Calculated properties

According to HSE06 hybrid DFT, Ge-site Sb paired with a vacancy on the O sublattice in rutile GeO2 has a metastable (3+/2+) level relative to the valence band maximum of 1.25 eV, a metastable (3+/2+) level's depth below the conduction band minimum of 2.49 eV, a metastable (2+/+) level relative to the valence band maximum of 1.18 eV and a metastable (2+/+) level's depth below the conduction band minimum of 2.56 eV. According to r2SCAN meta-GGA, a vacancy of N next to interstitial H in β-Si3N4 in P63/m (remark: the host may rearrange around v_N–H_i(0)) has a metastable (+/0) level relative to the valence band maximum of 0.46 eV and a metastable (0/-) level relative to the valence band maximum of 4.07 eV.